Computed values

According to r2SCAN meta-GGA, Li2TaNbO6 [C2] (-1% biaxial strain in the (100) plane) has a computed bandgap energy of 4.15 eV.
At the DFT (PBEsol) level, GaAlBP$_3$ [No. 156] shows a computed bandgap energy of 0.77 eV.
At the HSE06 hybrid DFT level, Ga$_7$P$_4$Sb$_3$ [No. 8] (Cm order with 33% unlike pairs) shows a computed bandgap energy of 1.07 eV.
At the r2SCAN meta-GGA level, Ga4P3Sb [Amm2] shows a computed bandgap energy of 0.43 eV.
At the revTPSS level, CdBi$_2$O$_6$ [No. 136] (on the lattice of ZnBi2O6) shows a computed bandgap energy of 0.00 eV.
At the DFT (PBEsol) level, tetragonal CsO2 [I4/mmm] (-3.6% biaxial strain in the (001) plane) shows a computed bandgap energy of 0.00 eV.
When SnTe (Fm-3m) is measured, the band gap is 0.3 eV (0 K). According to HSE06 hybrid DFT, rock-salt tin telluride has a computed bandgap energy of 0.35 eV.
At the PBE0@PBE level, CsNaTe [No. 129] (on the lattice of CsNaSe) shows a computed bandgap energy of 3.81 eV.
At the DFT (PBE) level, Ge2CO6 [C2] (+4.5% shear strain between [010] and [100]) shows a computed bandgap energy of 3.72 eV.
At the r2SCAN meta-GGA level, Ca$_3$ZnCu$_2$O$_6$ [No. 10] (on the lattice of Ca3CdCu2O6) shows a computed bandgap energy of 0.00 eV.
At the PBE+D3(BJ) level, HfSSe [P3m1] (+0.5% biaxial strain in the (0001) plane) shows a computed bandgap energy of 0.62 eV.
At the DFT-LDA level, SnGeO2 [P4/nmm] shows a computed bandgap energy of 0.51 eV.